Calculated properties

film of ThNiSn(110) on PbZrO₃(100) by r2SCAN+rVV10 with HSE06 band edges -> hole barrier from the film into the substrate 2.44 eV, electron barrier from the substrate into the film -0.86 eV
Fm-3m Mg2Sn(111) on P-4m2 InGaAs2(100) [zincblende (110)] by r2SCAN+rVV10 with HSE06 band edges -> hole barrier from the film into the substrate 0.62 eV, electron barrier from the substrate into the film 0.10 eV
F-43m SiC(111)B on F-43m GaN(111)A, fit 3 by r2SCAN+rVV10 with dielectric-dependent hybrid r2SCAN band edges (remark: not checked against measurements) -> hole barrier from the film into the substrate 0.22 eV, electron barrier from the substrate into the film -0.67 eV [measured: the interface of SiC with GaN: valence band offset = 1.02 eV (in size, on 6H-SiC, type-II), conduction band offset = 0.62 eV (in size, on 6H-SiC, type-II)]
film of SiGe(110) on Gd₃NbO₇(100) by r2SCAN+rVV10 with HSE06 band edges (remark: 4f levels left out) -> hole barrier from the film into the substrate 3.74 eV, electron barrier from the substrate into the film 0.49 eV
I-42d ZnSnAs2(110) on Fd-3m Ge(110) by r2SCAN+rVV10 with dielectric-dependent hybrid r2SCAN band edges (remark: not checked against measurements) -> hole barrier from the film into the substrate -0.44 eV, electron barrier from the substrate into the film -0.43 eV
film of hexagonal BN(0001) on BaGeO₃(001) by r2SCAN+rVV10 with HSE06 band edges -> hole barrier from the film into the substrate 0.16 eV, electron barrier from the substrate into the film 0.17 eV
film of hexagonal MoS₂(0001) on Ge₃N₄(101̄0) by r2SCAN+rVV10 with HSE06 band edges -> hole barrier from the film into the substrate 0.01 eV, electron barrier from the substrate into the film -2.37 eV
film of GaSb(110) on AlSb(110) by HSE06 -> hole barrier from the film into the substrate 0.43 eV [measured: the interface of GaSb with AlSb: valence band offset = 0.4 eV (in size, superlattice, photoemission)]
film of CuGaS₂(110) on cubic ZnS(110) by r2SCAN+rVV10 -> hole barrier from the film into the substrate 1.14 eV
film of La₂Si₂O₇(011) on CaMoO₄(001) by r2SCAN+rVV10 with HSE06 band edges -> hole barrier from the film into the substrate 1.62 eV, electron barrier from the substrate into the film 3.75 eV
film of Lu₂WO₆(001) on rhombohedral LaAlO₃(112̄0) by r2SCAN+rVV10 with HSE06 band edges -> hole barrier from the film into the substrate -0.78 eV, electron barrier from the substrate into the film -1.28 eV
film of Ge₂ON₂(110) on cubic ZnS(110) by r2SCAN+rVV10 with HSE06 band edges -> hole barrier from the film into the substrate -0.34 eV, electron barrier from the substrate into the film 0.71 eV
film of AlInAs₂(001) [zincblende (100)] on ZnSe(100), fit 2 by HSE06 (remark: not checked against measurements) -> hole barrier from the film into the substrate 0.51 eV, electron barrier from the substrate into the film -0.43 eV
film of tetragonal ZrO₂(001) on ScF₃(100) by r2SCAN+rVV10 with HSE06 band edges -> hole barrier from the film into the substrate 1.71 eV, electron barrier from the substrate into the film -1.39 eV
R3c LiNbO3(11-20) on C2/m Zn2V2O7(111) by r2SCAN+rVV10 with HSE06 band edges -> hole barrier from the film into the substrate -0.46 eV, electron barrier from the substrate into the film 1.12 eV
film of SrMg₂Bi₂(101̄1) on Li₃PO₄(100) by r2SCAN+rVV10 with HSE06 band edges -> hole barrier from the film into the substrate 4.91 eV, electron barrier from the substrate into the film -2.49 eV
film of MgF₂(100) on Ge(100) by r2SCAN+rVV10 with HSE06 band edges -> hole barrier from the film into the substrate -6.69 eV, electron barrier from the substrate into the film 2.27 eV
I-42d AgAlTe2(110) on F-43m InAs(110) by r2SCAN+rVV10 with dielectric-dependent hybrid r2SCAN band edges (remark: not checked against measurements) -> hole barrier from the film into the substrate -0.31 eV, electron barrier from the substrate into the film 1.68 eV
film of ZnO(101̄0) on LaBO₃(101) by r2SCAN+rVV10 with HSE06 band edges -> hole barrier from the film into the substrate 0.72 eV, electron barrier from the substrate into the film -3.49 eV
film of InP(100) on InGaAs₂(001) [zincblende (100)], fit 4 by r2SCAN+rVV10 with dielectric-dependent hybrid r2SCAN band edges (remark: not checked against measurements) -> hole barrier from the film into the substrate -0.50 eV, electron barrier from the substrate into the film 0.45 eV
film of AgAlS₂(101) on CuAlSe₂(101) by r2SCAN+rVV10 with HSE06 band edges (remark: not checked against measurements) -> hole barrier from the film into the substrate -1.01 eV, electron barrier from the substrate into the film -0.13 eV
film of KNdTe₂(101̄4) on AgGaSe₂(110) by r2SCAN+rVV10 with HSE06 band edges (remark: 4f levels left out) -> hole barrier from the film into the substrate 0.56 eV, electron barrier from the substrate into the film 0.76 eV
film of TeO₂(100) on ScTaO₄(010) by r2SCAN+rVV10 with HSE06 band edges -> hole barrier from the film into the substrate 1.06 eV, electron barrier from the substrate into the film -0.60 eV
film of MoSe₂(0001) on Ag₂BaS₂(0001) by r2SCAN+rVV10 with HSE06 band edges -> hole barrier from the film into the substrate -0.09 eV, electron barrier from the substrate into the film -0.68 eV
film of GaSb(100) on ZnTe(100), fit 2 by r2SCAN+rVV10 with dielectric-dependent hybrid r2SCAN band edges -> hole barrier from the film into the substrate 0.63 eV [measured: the interface of GaSb with ZnTe: valence band offset = 0.34 eV (in size, crystalline ZnTe on GaSb(110), photoemission)]
P-4m2 Si3Ge(112) [diamond structure (110)] on Fd-3m Si(110) by r2SCAN+rVV10 with HSE06 band edges (remark: not checked against measurements) -> hole barrier from the film into the substrate 0.28 eV, electron barrier from the substrate into the film -0.01 eV [measured: the interface of Si with Si0.75Ge0.25: valence band offset = 180 meV, or 0.18 eV (Si0.75Ge0.25's edge is the higher, film, strained, on unstrained Si (y = 0), error 60 meV, in situ x-ray photoemission), conduction band offset = 20 meV (Si0.75Ge0.25's edge is the higher, film, SiGe compressively strained on unstrained Si, type II, heavily doped, uncertainty at least 60 meV, X-ray photoelectron spectroscopy)]
film of tetragonal GeO₂(110) on Ag₂GeS₃(010) by r2SCAN+rVV10 with HSE06 band edges -> hole barrier from the film into the substrate -2.35 eV, electron barrier from the substrate into the film -0.22 eV
F-43m GaSb(110) on I4/mmm Ba2SnO4(001) by r2SCAN+rVV10 with HSE06 band edges -> hole barrier from the film into the substrate 2.80 eV, electron barrier from the substrate into the film -1.00 eV
film of ZnSnSb₂(110) on GaSb(110) by r2SCAN+rVV10 with dielectric-dependent hybrid r2SCAN band edges (remark: not checked against measurements) -> hole barrier from the film into the substrate 0.07 eV, electron barrier from the substrate into the film -0.19 eV
C2/m Ga2O3(100) on I-42d CdSnP2(100) by r2SCAN+rVV10 with HSE06 band edges -> hole barrier from the film into the substrate -2.07 eV, electron barrier from the substrate into the film 0.90 eV
P63mc AlN(11-20) on R-3m KDyS2(10-14) by r2SCAN+rVV10 with HSE06 band edges (remark: 4f levels left out) -> hole barrier from the film into the substrate -0.56 eV, electron barrier from the substrate into the film 1.92 eV
film of InGaO₃(101̄0) on hexagonal CdS(101̄0) by r2SCAN+rVV10 with HSE06 band edges -> hole barrier from the film into the substrate -1.06 eV, electron barrier from the substrate into the film 0.05 eV